Calculated properties

1. MgGeTe2 (space group R-3m): r²SCAN+rVV10 K/μ 1.60, longitudinal acoustic velocity 4.19 km/s, shear-wave speed cs 2.45 km/s, average sound speed v_avg 2.71 km/s, θD 271 K, κL,min 0.57 W/m-K
2. PdCsHCl6 (space group P-1): r²SCAN+rVV10 shifted to the HSE06 gap n∞ 2.15, high-frequency dielectric constant 4.62, optical constant n at 589 nm 2.47, optical birefringence (λ → ∞) 0.191, birefringence Δn at 589 nm 0.409, absorption threshold for vertical transitions at α = 1 μm⁻¹ 2.32 eV
3. NiLu2GeO6 (space group R-3): hybrid DFT (HSE06) largest magnitude of the magnetisation integrated over one Ni-centred atomic sphere 1.71 μB
4. BiGaAlSe4 (space group P4/nnc): r²SCAN+rVV10 energy above the ground-state hull 2 meV atom⁻¹, atomization energy per atom 3.62 eV/atom, crystal density 5.47 g/cm3, DFT+SOC formation energy -0.713 eV/atom
5. SnIn9Mg2 (space group P4/mmm): DFT (r2SCAN) per-atom electron population of the occupied Sn(5p) states 2.2, band center ε_5p − EF of occupied Sn states -3.18 eV
6. MnSe2O5 (space group C2/c): r²SCAN+U relative change in magnetic moment per unit volumetric strain, (dM/M)/(dV/V) 0.02, bulk modulus 37.7 GPa
7. MoPbKF6 (space group P-31c): r²SCAN+U molybdenum site moment 1.76 μB
8. Sn4Pd3MgSr2 (space group P-4m2): DFT (r2SCAN) per-atom electron population of the occupied Pd(4d) states 9.4, band center ε_4d − EF of occupied Pd states -3.15 eV, per-atom electron population of the occupied Sn(5s) states 1.5, band center ε_5s − EF of occupied Sn states -7.38 eV, per-atom electron population of the occupied Sn(5p) states 3.2, band center ε_5p − EF of occupied Sn states -2.44 eV
9. UOF4 (space group R3m): DFT (r2SCAN) energy above the ground-state hull 27 meV atom⁻¹, atomization energy per atom 5.43 eV/atom, crystal density 5.63 g/cm3, DFT+SOC formation energy -3.487 eV/atom; vs measured: UOF4 (phase not stated): formation enthalpy = -1924.6 kJ/mol (298.15 K)
10. TiTe3 (space group P21/m): r²SCAN+rVV10 Ti-site Vzz 1.11 ×10²¹ V/m², EFG asymmetry parameter η at the Ti site 0.25, Ti quadrupolar coupling constant CQ (absolute value) 6.65 MHz, highest nuclear quadrupole resonance frequency of titanium 1.42 MHz
11. ScY4S7 (space group Cm): DFT (r2SCAN) Sc-site Vzz 0.57 ×10²¹ V/m², EFG asymmetry parameter η at the Sc site 0.20, Sc quadrupolar coupling constant CQ (absolute value) 3.01 MHz, highest nuclear quadrupole resonance frequency of scandium 0.642 MHz
12. NpB3F12 (space group P63/m): r²SCAN+U Np-projected spin moment magnitude from a calculation with spin-orbit coupling 3.45 μB, total ms (with SOC) 3.88 μB per formula unit